r²SCAN+rVV10 run on parallel bilayer of GaSe-type AlS on GaS in AbbA AbbA stacking, atomic planes listed from the bottom, A/B/C for anions, layers strained to share one in-plane unit cell (remark: not checked against measurements) finished: sliding energy measured from the AbbA BccB registry = 59.21 meV per unit cell, distance from the top atomic plane of the lower layer to the bottom atomic plane of the upper layer = 3.828 Å, potential step (top vacuum minus bottom vacuum) = 9.2 mV
r²SCAN+rVV10 run on GaN(10-10), with one F on each top Ga and one H on each top N, after replacing 4.1 N per nm² by 3 F each, 0.99 nm² cell finished: no. of broken back bonds (whole cell) = 0
r²SCAN+rVV10 run on single Ca atom on free-standing ML 1H-MoSe2 with a pair of nearest-neighbour vacant Se columns (remark: not checked against measurements; assumes that the spin changes freely; leaving the opening costs more) finished: penetration barrier through the sheet from the landing site = 1.24 eV
r²SCAN run on monoclinic HfO2, pair made of zirconium incorporated on the hafnium sublattice and sulfur incorporated on the oxygen sublattice (Zr_Hf–S_O), 0 charge state, on the oxygen site with 3 hafnium neighbors between 2.04 and 2.14 Å (remark: such values missed their lab check) finished: initial-state O 1s BE shift vs. pristine bulk (one atom, 2.1 Å from defect center) = -0.04 eV, initial-state O 1s core-level binding-energy shift relative to the perfect crystal (single atom 2.2 Å from the defect center, lower value of the 2 inequivalent sites at that distance) = -0.07 eV, initial-state chemical shift of the oxygen 1s binding energy, referenced to the perfect lattice, for the atom with the higher value of 2 distinct kinds lying 2.2 Å from the centre of the defect = 0.07 eV, initial-state O 1s BE shift vs. pristine bulk (one atom, 2.5 Å from defect center) = 0.14 eV, initial-state O 1s BE shift vs. pristine bulk (one atom, 3.1 Å from defect center) = -0.15 eV, initial-state O 1s BE shift vs. pristine bulk (one atom, 3.2 Å from defect center) = 0.11 eV
ωB97M-V/SMD//B3LYP-D4 run on the aqueous cleavage of the Si-Ge bond of SiF3-Ge(GeH3)3 (a cluster model of SiGe) by HF2⁻, 3 further explicit waters, etchant at 1 mol/L, associative path (remark: this method missed its lab check) finished: electronic energy ΔE of the product complex referenced to the free reactants = -200.0 kJ mol⁻¹
r²SCAN+rVV10 run on alpha-cristobalite SiO2 (101) surface carrying 4.9 × 10¹⁴ single silanols/cm², band of the bend of OH bonded to Si (mixed with the Si-O stretch of OH bonded to Si; motion of the slab's own bonds; the 2nd highest in wavenumber of 3 such; one mode per cell) at the reacting site before the step Hf-O-H* + HfCl4 → Hf-O-HfCl3* + HCl (earlier: HfCl4 binds at O-H and loses Cl as HCl, then H2O replaces the grafted group's Cl with OH, releasing HCl (three times)), 1.6 nm² surface cell (remark: such values missed their lab check in r2SCAN+rVV10) finished: ν̃_harm = 987 cm-1
B3LYP-D4/C-PCM run on the second transition state in the aqueous cleavage of the Si-N bond of Si(NH2)3-NH2 (a cluster model of silicon nitride) by F⁻, no further explicit waters, etchant at 1 mol/L, associative path; at this point: Si-N breaks finished: Si–N_LG distance (LG: leaving group) = 2.966 Å, modulus of the imaginary frequency ωi = 131 cm-1
HSE run on interstitial C near the interface of SiO2 on 4H-SiC(11-20), 4.6 Å into the amorphous SiO2 from interface 2, bonded to 1 O + 1 Si at charge +2, bonded to 1 O + 2 Si at charge -2 (remark: one site in one model; one charge is only metastable; not converged with the cell's size; this method missed its lab check) finished: thermodynamic transition level ε(-1/-2) relative to the 4H-SiC valence band maximum = 3.65 eV, depth of the -1/-2 charge transition level below the conduction band edge of 4H-SiC = -0.52 eV, trap energy ET − EV for the -1/-2 transition, with respect to the a-SiO2 valence band = 5.86 eV, thermodynamic transition level (-1/-2), energy below the conduction band minimum of amorphous SiO2 = 1.61 eV
r²SCAN+rVV10 with HSE06 band edges run on zinc-blende GaSb (#216), rhenium incorporated on the gallium sublattice (Re_Ga) (remark: an unsure finite-size correction; spin-orbit coupling matters here, and is left out; less sure for a partly filled d or f shell; a charge may not be stable) finished: (0/-) acceptor level above the valence band = 0.84 eV, (0/-) acceptor level below the conduction band = 0.04 eV
ωB97M-V/SMD//B3LYP-D4 run on first intermediate in the aqueous cleavage of the Ti-N bond of Ti(NH2)3-NHTi(NH2)3 (a cluster model of a nitrogen-rich nitride of Ti) by HO2⁻ (keeping its O-O bond), 3 further explicit waters, etchant at 1 mol/L, a path on which the metal first binds the new group; at this point: with the bond whole and a new group other than water on the metal finished: Wiberg index of the scissile Ti–N bond to the leaving group = 0.49, central Ti atomic charge (IAO) = 1.29 e, partial charge on the leaving nitrogen from intrinsic atomic orbital analysis = -0.94 e
r²SCAN run on amorphous In-Zn oxide (In:Zn = 5:1), O atom (bonded to 3 In and 1 Zn; 3.39 Å from the defect) at an O vacancy (charge 0; the missing O was bonded to 3 In; nearest metals In at 1.6 Å, In at 1.7 Å, In at 2.0 Å and In at 3.8 Å) (remark: not checked against measurements; a learned potential made the glass; with the core hole its sign may differ) finished: initial-state chemical shift of the O 1s binding energy from its mean in the defect-free film = 0.18 eV, ΔEB(O 1s, initial state) with respect to the same site in the defect-free cell = 0.15 eV
optB88-vdW//rev-vdW-DF2 run on W(CH2)(CH3)5* dissociation into W(CH3)5* and CH2* on W(110) (remark: the same calculation in rev-vdW-DF2 missed its lab check) finished: activation energy (Ea) relative to the adsorbed reactant state = 0.11 eV
r²SCAN+rVV10 run on Ta/Ir(110) (single adatom) (remark: this method missed its lab check on barriers; the program warned about an electronic state; the slab's magnetism may be an artefact) finished: adatom migration barrier for hopping in the most favourable direction = 0.887 eV, second-lowest directional hopping barrier for surface diffusion = 2.204 eV, exchange-mechanism migration barrier of the adatom at the surface = 0.862 eV
PBE0-D3(BJ)//ωB97X-V run on gaseous Re(C2H5)Cl4 (remark: the singlet is spin-contaminated, so the true gap may be twice this; strong spin-orbit coupling is left out) finished: relative energy of the singlet (triplet taken as zero) = 30.9 kJ mol⁻¹
r²SCAN on HSE06 geometries run on 4H-SiC, pair made of a carbon interstitial and vanadium incorporated on the silicon sublattice, 4H polytype, charge +1, spin 1, on the quasi-cubic site of Si, about C3v symmetry, nucleus: Si with 4 C at 1.85 to 1.96 Å and 1 V at 2.58 Å, 2.58 Å from the atom with the most spin, mean of 3 alike (remark: the ground state is unsure) finished: Voronoi spin population of the atom = 0.021 electrons
rev-vdW-DF2 run on Al(acac)I2 adsorbed on Al/Cu-terminated η2-CuAl(001) (axes b < c < a), acac: acetylacetonate (remark: some starts fell apart, so it may be short-lived) finished: r_max(Al–I), adsorbate-internal bonds = 2.60 Å
r²SCAN+rVV10 run on defective monolayer MoS2 (one top-layer V_S per 16 top S sites), etch step CH3Cl(g) → CH3 (near the surface, with no covalent bond to it) + Cl (on 3 Mo) (CH3Cl breaking its C-Cl bond), cell area 1.40 nm² finished: zero-point energy correction to the barrier relative to the adsorbed reactant = -0.06 eV, ZPE(TS) − ZPE(separated reactants) = -0.06 eV, change in zero-point energy upon adsorption, before reaction = 0 eV, ΔE_ZPE for forming the product from the separated reactants = -0.14 eV
r²SCAN with semicore states run on amorphous phase of In-Ga-Zn-O with 3:1:1 cation stoichiometry, O atom (bonded to 2 In, 1 Ga and 1 Zn at 1.85 to 2.21 Å), defect-free quenched configuration #7 (remark: such values missed their lab check; a learned potential made the glass; the sign means little, as η is near 1) finished: ¹⁷O C_Q = 1.97 MHz
DD-PBE0 on HSE06 geometries run on cubic Y2O3 (#206), pair made of germanium incorporated on the yttrium sublattice and germanium incorporated on the yttrium sublattice (Ge_Y–Ge_Y), charge +1, spin 1/2, on the Y site with 6 O at a mean 2.28 Å and the Y site with 6 O at a mean 2.28 Å, about C1 symmetry, nucleus: Ge with 4 O at 1.77 to 1.81 Å, part of the defect, 3.89 Å from the atom with the most spin (remark: this charge is never the stable one; the isotropic part lacks core polarization) finished: isotropic component of the germanium-73 hyperfine tensor = -0.85 MHz, b(⁷³Ge) (hyperfine tensor with A∥ = a + 2b) = -0.07 MHz
LAK on r²SCAN geometries run on CdTe (F-43m) with Sb on 3.12% of the Te sites (4.5×10²⁰ cm⁻³), periodic array of neutral dopants, at the undoped r2SCAN+rVV10 lattice, no spin-orbit coupling (remark: not checked against measurements) finished: fraction of spectral weight remaining in the unfolded band at the Fermi surface (FS) = 64 %, Sb character of the band at the Fermi surface = 19 %, projected weight of the undoped band on the atom to be replaced, at the Fermi surface = 2.6 %
r²SCAN run on amorphous phase of In-Ga-Zn-O with 1:2:1 cation stoichiometry, Zn atom (bonded to 4 O; 3.87 Å from the defect) at interstitial H (charge -1; as a hydroxyl; nearest metals Ga at 2.2 Å, Zn at 2.4 Å, Zn at 2.5 Å, Ga at 2.5 Å and Zn at 2.6 Å) (remark: not checked against measurements; a learned potential made the glass; metals trap two of the electrons, and in HSE06 such forms are almost never as stable as charge +1; includes a lasting rearrangement of the glass; without the cell's charged background, about 0.2 eV higher per unit of positive charge; with the core hole its sign may differ) finished: initial-state chemical shift of the Zn 1s binding energy from its mean in the defect-free film = -0.28 eV, ΔEB(Zn 1s, initial state) with respect to the same site in the defect-free cell = -0.16 eV
r²SCAN on r²SCAN+rVV10 geometries run on hexagonal MoS2 (2H, P63/mmc) with 6.25% O occupancy of the S site (2.3×10²¹ O atoms/cm³), periodically doped bulk layered solid, neutral dopants, cell held at the pristine r2SCAN+rVV10 size and shape, no spin-orbit interaction (remark: not checked against measurements) finished: shift of the lowest split CBM level upon doping = 0.047 eV, spectral weight of the lowest sublevel of the split CBM = 69 %, conduction band edge shift ΔEc on doping (second-lowest split level) = 0.188 eV, unfolded spectral weight of the second-lowest component of the split conduction band minimum = 24 %
PBEsol ΔSCF on r²SCAN geometries run on wurtzite AlN, pair made of scandium incorporated on the aluminum sublattice and boron incorporated on the aluminum sublattice (Sc_Al–B_Al), charge 0, atom: Sc with 4 N at 2.03 to 2.08 Å, part of the defect (remark: such values missed their lab check, which had only other elements) finished: Sc 2p core-level shift with respect to Sc_Al in the 0 charge state = 0.03 eV
HSE run on silicon monovacancy near the interface of Si2N2O with the (001) face of silicon, 5.2 Å into Si from interface 1, 4-fold Si-coordinated site (remark: one site in one model; one charge is only metastable; this method missed its lab check; includes rebonding) finished: total mass-weighted displacement, +2/0 = 10.7 amu^½ Å